First-principles data

the gas-phase reaction MoO2(acac)2 + cyclo[NHSiH2NHSiH2] → MoO2(cyclo[NSiH2NHSiH2])(acac) + Hacac, second reactant: a molecular model of a silazane ring of two Si; surface modeled: silicon nitride; Hacac: acetylacetone (enol), acac: acetylacetonate by ωB97M-V//ωB97X-D3(BJ) (remark: not checked against measurements; a structure keeps a stray imaginary mode) => ΔH$_{r}$(T = 298 K) 39.5 kJ mol⁻¹, reaction Gibbs energy Δ$_{r}$G at 100 °C and 1 bar 30.4 kJ mol⁻¹, reaction Gibbs energy Δ$_{r}$G at 200 °C and 1 bar 28.4 kJ mol⁻¹, reaction Gibbs energy Δ$_{r}$G at 300 °C and 1 bar 26.5 kJ mol⁻¹, reaction Gibbs energy Δ$_{r}$G at 400 °C and 1 bar 24.8 kJ mol⁻¹
gas-phase protolysis Ir(acac)3 + HI → Ir(acac)2I + Hacac, Hacac: acetylacetone (enol), acac: acetylacetonate by PBE0-D3(BJ)//ωB97X-D3(BJ) (remark: the same calculation in ωB97M-V missed its lab check on transition metals' reaction enthalpies) => ΔH$_{r}$(T = 298 K) 42.1 kJ mol⁻¹